DFT results

At the DFT-PBE level, PtNi4Zn5 [C2/m] (uniaxial strain ∥ [100]: -3%) shows a uniaxial stress σ (positive in tension) of -3.097 GPa.
At the WC level, α-quartz silica shows a ΔE (vs. I-42d phase) of -15.58 meV atom⁻¹.
According to DFT-PBE, a 2D sheet of Sn4Se4TeS3 has an E_form of -0.28 eV atom⁻¹.
According to DFT-PBEsol, MnFeB8 [P2/m] (remark: doubtful) has a density of states within about 0.2 eV of the Fermi energy of 0.195 states/eV per atom and a spin polarisation of the electronic states near the Fermi level of -9.91 %.